Compound	Space group	System	Functional	Remark	Result
Zr2CoNi	P21/m, #11	-	SCAN+rVV10	-	density of states within about 0.2 eV of the Fermi level 0.812 states/eV per atom
C15 NbCr2	Fd-3m, #227	-	SCAN	-	density of states within about 0.2 eV of the Fermi level 1.063 states/eV per atom
Mg3RhGa2	Immm, #71	uniaxially strained by +1% along [100]	r2SCAN+SOC	-	volume 17.9 Å³/atom
Rh2ZnAl	P4/mmm, #123	-	HSE06	-	computed band gap 0.00 eV
Mg2CoZn2Cd	C2/m	-	r2SCAN+SOC	-	density of states within about 0.2 eV of the Fermi level 0.335 states/eV per atom; largest spin moment on one atom 1.544 μB; largest orbital moment on one atom, in size 0.082 μB
LuInAl2O6	P-3m1, #164	-	r2SCAN	-	energy of formation -3.04 eV/atom
BaWF6	Fm-3m, #225	+2% [001] uniaxial strain, lateral dimensions fixed	r2SCAN	-	mean distance to the nearest neighbour 2.045 Å; shortest distance from Ba to its first shell of neighbours 2.586 Å; longest distance from Ba to its first shell of neighbours 2.678 Å
Ta2VB4	Immm	-	HSE06	-	volume 9.7 Å³/atom
PdCo8	I4/mmm, #139	ε_biax = +1% in the (001) plane	r2SCAN	-	density of states within about 0.2 eV of the Fermi level 0.722 states/eV per atom; spin polarisation near the Fermi level -63.32 %; largest spin moment on one atom 1.986 μB; energy relative to the unstrained cell 1.389 meV/atom; mean in-plane stress, positive in tension 1.870 GPa
ordered BaPdTe0.75Se0.25	Imm2, #44	ε_biax = +2% in the (010) plane	r2SCAN	-	lattice constant a 4.773 Å; lattice constant b 17.75 Å; lattice constant c 8.271 Å; density 6.810 g/cm³; mean distance to the nearest neighbour 2.978 Å; shortest distance from Te to its first shell of neighbours 2.757 Å
InGa2Sb3	P63mc, #186	-	PBEsol	-	shear modulus (Hill average) 24.52 GPa; Young's modulus (Hill average) 62.75 GPa; elastic constant C11 81.17 GPa; elastic constant C12 33.18 GPa; elastic constant C13 24.57 GPa; elastic constant C33 100.3 GPa
Mg2VO3	Immm, #71	-	HSE06	-	energy of formation -2.70 eV/atom
YNbO4 (yttrium niobate)	I41/amd, #141	+4.5% [100]/[001] shear strain	optB88-vdW	-	energy relative to the unstrained cell 2.590 meV/atom; shear stress 1.223 GPa
Li6YLuAs4	C2/m, #12	ε_biax = +1% in the (100) plane	PBEsol	-	lowest optical phonon at the zone centre (negative if imaginary) 83.17 cm⁻¹
CrFe2Pd2	I4/mmm, #139	P = 1.5 GPa	r2SCAN	doubtful	lattice constant a 2.703 Å; lattice constant c 18.56 Å; density 9.221 g/cm³; mean distance to the nearest neighbour 2.625 Å; shortest distance from Cr to its first shell of neighbours 2.620 Å; longest distance from Cr to its first shell of neighbours 2.703 Å
YScO2S	P4mm, #99	-	HSE06	-	computed band gap 4.41 eV
Cr3Si-type Ti3Pt	-	-	PBEsol	-	density of states within about 0.2 eV of the Fermi level 1.219 states/eV per atom
CuF3 (copper(III) fluoride)	R-3c, #167	-	vdW-DF2	without LO-TO splitting	top optical phonon 507 cm-1
ordered Ba0.5Sr0.5CaOTe	P3m1, #156	ε_biax = +2.4% in the (0001) plane	r2SCAN	-	lowest optical phonon at the zone centre (negative if imaginary) 48.19 cm⁻¹; mean electronic relative permittivity 4.192; long-wavelength refractive index (mean over directions) 2.047; birefringence (extraordinary less ordinary index) -0.019
TaMo2CrO6	R3, #146	-	MS1	doubtful: the run may have ended in a false, metastable or unconverged electronic or spin state	density of states within about 0.2 eV of the Fermi level 0.443 states/eV per atom; spin polarisation near the Fermi level -2.60 %; largest spin moment on one atom 0.150 μB
ordered In0.125Ga0.375Al0.5As	R3m, #160	cell parameters taken from InGa3Al4P8	PBEsol	-	computed smallest direct gap 0.960 eV
SnSi11	Pmm2, #25	cell parameters taken from GeSi11	r2SCANh	-	computed band gap 0.70 eV
ordered MgTe0.5Se0.5	P-4m2, #115	-	PBEsol	-	bulk modulus 42 GPa
Rh3Al	P4/mbm, #127	cell parameters taken from Pd3Al	HSE12s	-	density of states within about 0.4 eV of the Fermi level 0.568 states/eV per atom
NaBaAgSnS4	I-4, #82	-	r2SCAN	-	lattice constant a 7.122 Å; lattice constant c 8.153 Å; density 4.137 g/cm³; mean distance to the nearest neighbour 2.585 Å; mean distance from S to its 3 nearest neighbours 2.576 Å
ZrNH	F-43m, #216	-	HSE06	-	computed smallest direct gap 2.922 eV
Hf6CNO	P312, #149	uniaxially strained by -1.5% along [1-100]	r2SCAN+SOC	-	density of states within about 0.2 eV of the Fermi level 0.604 states/eV per atom
HfPdCuIn	F-43m, #216	-	r2SCAN+D3(BJ)-ATM+SOC	-	energy of formation -0.49 eV/atom
Sr2Si3Al	P-6m2	-	HISS	-	bulk modulus 53 GPa
Cu2ZnSnSeTe3	Cm	+1% biaxial strain in the (001) plane	PET-OMat-S (machine-learned potential)	without LO-TO splitting	top optical phonon 190 cm-1
ordered BeHg0.5Zn0.5Te2	Pmm2, #25	-	N12	-	computed smallest direct gap 1.282 eV
CsRbSbF5	Amm2	-	HSE06	doubtful: it includes the strain energy of another functional's geometry	energy of mixing from Rb2SbF5 and Cs2SbF5 in the Cmcm structure 3.325 meV/atom